Simulation summary

At the r2SCAN+D3(BJ) level, As (Pm-3m) shows a crystal density of 6.432 g cm⁻³, a mean nearest-neighbour distance of 2.684 Å, a length of lattice vector a of 2.684 Å and an average first-shell bond length around the As site of 2.684 Å. When As (gray, rhombohedral, R-3m) is measured, the density is 5720 kg/m³ (293 K).
At the r²SCAN level, AlVNb2O8 (Cm) (AFM, alternating (010) planes) shows a crystal density of 4.422 g cm⁻³ and a mean nearest-neighbour distance of 1.879 Å.
At the GGA-PBEsol level, GaSb (P2/m) shows a crystal density of 6.937 g cm⁻³, a mean nearest-neighbour distance of 3.173 Å, a length of lattice vector a of 3.173 Å, a lattice parameter b of 4.494 Å, a unit-cell parameter c of 3.215 Å and a conventional unit cell angle β of 90.30 degrees. Measurements on GaSb (sphalerite, F-43m) find a density of 5.619 g/cm³.
According to HSE, body-centered cubic Ag3PO4 (+0.75% (001) biaxial strain) has a crystal density of 6.213 g cm⁻³, a mean nearest-neighbour distance of 1.863 Å, a shortest O–neighbor distance in the first coordination shell of 1.546 Å, a maximum first-shell bond length around oxygen of 1.546 Å and a strain perpendicular to the (001) plane of -0.900 %. Experiment gives unstrained Ag3PO4 (P-43n) a density of 6.37 g/cm³.
According to r²SCAN, Ni2AuIn (P4/mmm) has a crystal density of 12.30 g cm⁻³ and a mean nearest-neighbour distance of 2.666 Å.
At the r²SCAN level, La2Pd5PtSi (Cm) shows a crystal density of 10.18 g cm⁻³, a mean nearest-neighbour distance of 2.547 Å, a length of lattice vector a of 10.04 Å, a lattice parameter b of 5.818 Å, a unit-cell parameter c of 6.649 Å and a conventional unit cell angle β of 119.8 degrees.
At the GGA-PBEsol level, VWFe (P4/nmm) shows a crystal density of 12.19 g cm⁻³, a mean nearest-neighbour distance of 2.549 Å, a length of lattice vector a of 3.010 Å, a unit-cell parameter c of 8.741 Å and a mean W-site bond distance (CN = 8) of 2.658 Å.
According to GGA-PBEsol, MnPd5 (Cmmm) has a crystal density of 11.30 g cm⁻³, a mean nearest-neighbour distance of 2.707 Å, a length of lattice vector a of 3.845 Å, a lattice parameter b of 11.60 Å, a unit-cell parameter c of 3.870 Å and a mean Pd-site bond distance (CN = 12) of 2.732 Å.
According to r²SCAN, Pb2CuWO6 (C2/m) has a crystal density of 9.845 g cm⁻³, a mean nearest-neighbour distance of 2.056 Å, a length of lattice vector a of 9.518 Å, a lattice parameter b of 5.739 Å, a unit-cell parameter c of 5.878 Å and a conventional unit cell angle β of 127.2 degrees.
At the HSE06+D3 level, CCl2Se4 (Pna2_1) shows a crystal density of 3.484 g cm⁻³, a mean nearest-neighbour distance of 2.067 Å, a length of lattice vector a of 20.79 Å, a lattice parameter b of 4.398 Å, a unit-cell parameter c of 8.313 Å and an average first-shell bond length around the Cl site of 2.388 Å.
According to GGA-PBEsol, NaVO2 (P2/c) has a crystal density of 4.430 g cm⁻³, a mean nearest-neighbour distance of 2.034 Å, a length of lattice vector a of 2.915 Å, a lattice parameter b of 6.549 Å, a unit-cell parameter c of 5.079 Å and a conventional unit cell angle β of 125.0 degrees.
At the r²SCAN level, ScPd2Sb (P6_3/mmc) shows a crystal density of 8.463 g cm⁻³, a mean nearest-neighbour distance of 2.746 Å, a length of lattice vector a of 4.453 Å, a unit-cell parameter c of 8.674 Å and a shortest interatomic distance involving Pd of 2.689 Å.
At the r²SCAN level, MgNi5Al2 (I4/mmm) shows a crystal density of 6.591 g cm⁻³, a mean nearest-neighbour distance of 2.441 Å, a length of lattice vector a of 3.945 Å, a unit-cell parameter c of 12.04 Å and a mean Ni-site bond distance (CN = 12) of 2.590 Å.
At the GGA-PBEsol level, UPdBi2 (P4/nmm) shows a crystal density of 13.27 g cm⁻³, a mean nearest-neighbour distance of 2.997 Å, a length of lattice vector a of 4.530 Å, a unit-cell parameter c of 9.301 Å and an average first-shell bond length around the Bi site of 3.155 Å.
At the r²SCAN level, In3Al2N2As3 (R3m) shows a crystal density of 5.237 g cm⁻³, a mean nearest-neighbour distance of 2.255 Å, a length of lattice vector a of 3.872 Å, a unit-cell parameter c of 47.70 Å and a mean As-site bond distance (CN = 4) of 2.480 Å.
At the r²SCAN level, CoPtPb8 (C222) shows a crystal density of 11.84 g cm⁻³, a mean nearest-neighbour distance of 2.812 Å, a length of lattice vector a of 6.669 Å, a lattice parameter b of 12.27 Å, a unit-cell parameter c of 6.554 Å and a mean Pb-site bond distance (CN = 2) of 2.859 Å.
At the GGA-PBEsol level, UPb2 (Cmmm) shows a crystal density of 13.72 g cm⁻³, a mean nearest-neighbour distance of 3.234 Å, a length of lattice vector a of 4.482 Å, a lattice parameter b of 14.76 Å, a unit-cell parameter c of 4.775 Å and a mean Pb-site bond distance (CN = 12) of 3.345 Å.
According to r²SCAN, SrNiZnSi (R3m) has a crystal density of 5.008 g cm⁻³, a mean nearest-neighbour distance of 2.567 Å, a length of lattice vector a of 4.091 Å, a unit-cell parameter c of 16.45 Å and a mean Zn-site bond distance (CN = 6) of 2.494 Å.
According to r2SCAN+rVV10, Ge2In2S5 (P-3m1) has a crystal density of 4.666 g cm⁻³, a mean nearest-neighbour distance of 2.605 Å, a length of lattice vector a of 3.813 Å, a unit-cell parameter c of 15.13 Å and a mean In-site bond distance (CN = 3) of 2.513 Å.
At the GGA-PBEsol level, ZrTiFe7 (Cm) shows a crystal density of 7.812 g cm⁻³, a mean nearest-neighbour distance of 2.396 Å, a length of lattice vector a of 4.586 Å, a lattice parameter b of 8.304 Å, a unit-cell parameter c of 6.325 Å and a conventional unit cell angle β of 110.7 degrees.
At the r²SCAN level, ordered HfCuGe0.5Si0.5Sb (P-4m2) shows a crystal density of 9.396 g cm⁻³, a mean nearest-neighbour distance of 2.704 Å, a length of lattice vector a of 3.801 Å, a unit-cell parameter c of 10.13 Å and a mean Hf-site bond distance (CN = 8) of 2.870 Å.
At the r²SCAN level, Ru7Al3 (C2/m) shows a crystal density of 9.633 g cm⁻³, a mean nearest-neighbour distance of 2.550 Å, a length of lattice vector a of 12.52 Å, a lattice parameter b of 4.316 Å, a unit-cell parameter c of 5.193 Å and a conventional unit cell angle β of 104.3 degrees.
According to r²SCAN, ScAuTe2 (R-3m) has a crystal density of 7.811 g cm⁻³, a mean nearest-neighbour distance of 2.973 Å, a length of lattice vector a of 4.220 Å, a unit-cell parameter c of 20.55 Å and a mean Au-site bond distance (CN = 6) of 2.990 Å.
At the r²SCAN level, MoMnCrO6 (P312) (remark: not the ground state) shows a crystal density of 5.547 g cm⁻³, a mean nearest-neighbour distance of 1.948 Å, a length of lattice vector a of 4.888 Å, a unit-cell parameter c of 4.324 Å and a mean Mo-site bond distance (CN = 6) of 1.954 Å.
According to r²SCAN, Lu3AlTe6 (R-3) has a crystal density of 6.960 g cm⁻³, a mean nearest-neighbour distance of 2.888 Å, a length of lattice vector a of 7.357 Å, a unit-cell parameter c of 20.12 Å and an average first-shell bond length around the Lu site of 3.074 Å.
According to r²SCAN, NbCu4 (R-3m) has a crystal density of 8.832 g cm⁻³, a mean nearest-neighbour distance of 2.545 Å, a length of lattice vector a of 2.656 Å, a unit-cell parameter c of 32.05 Å and a mean Cu-site bond distance (CN = 12) of 2.622 Å.
According to r²SCAN, Fe9Se10 (P-1) has a crystal density of 5.171 g cm⁻³, a mean nearest-neighbour distance of 2.408 Å, a length of lattice vector a of 6.918 Å, a lattice parameter b of 7.339 Å, a unit-cell parameter c of 9.725 Å and an average first-shell bond length around the Se site of 2.788 Å.
According to GGA-PBEsol, In2Ga5 (R-3m) has a crystal density of 6.631 g cm⁻³, a mean nearest-neighbour distance of 2.786 Å, a length of lattice vector a of 4.447 Å, a unit-cell parameter c of 25.36 Å and an average first-shell bond length around the Ga site of 2.931 Å.
At the r²SCAN level, La2TaNbO8 (P-1) shows a crystal density of 6.823 g cm⁻³, a mean nearest-neighbour distance of 1.999 Å, a length of lattice vector a of 5.310 Å, a lattice parameter b of 5.711 Å, a unit-cell parameter c of 10.98 Å and a mean La-site bond distance (CN = 8) of 2.509 Å.
At the r²SCAN level, Ca3Fe2PbO9 (P-3m1) shows a crystal density of 5.155 g cm⁻³, a mean nearest-neighbour distance of 1.993 Å, a length of lattice vector a of 5.366 Å, a unit-cell parameter c of 7.532 Å and a mean Ca-site bond distance (CN = 12) of 2.704 Å.
At the r²SCAN level, W2Mo2CrN5 (P3m1) (ordering with P3m1 symmetry, 4% of pairs unlike) shows a crystal density of 11.55 g cm⁻³, a mean nearest-neighbour distance of 2.141 Å, a length of lattice vector a of 2.835 Å and a unit-cell parameter c of 28.17 Å.
According to r²SCAN, Pd2PtGa2 (C2) has a crystal density of 11.69 g cm⁻³, a mean nearest-neighbour distance of 2.468 Å, a length of lattice vector a of 8.340 Å, a lattice parameter b of 7.024 Å, a unit-cell parameter c of 5.452 Å and a conventional unit cell angle β of 103.1 degrees.